First-principles data

Within PBEsol, Al2 Mn1 in P4/mmm, no. 123 (spins 120° spiral) is found to have a unit cell dimension a of 4.220 Å, a lattice parameter c of 2.593 Å, a calculated density of 3.916 g/cm^3 and an average nearest-neighbor distance of 2.476 Å.
Fe1 Ni2 Pt3 in P-1, no. 2 (C2/m order) was studied in r2SCAN, where its unit cell dimension a equals 2.696 Å, its b lattice parameter equals 5.318 Å, its lattice parameter c equals 5.958 Å, its calculated density equals 15.58 g/cm^3 and its average nearest-neighbor distance equals 2.582 Å.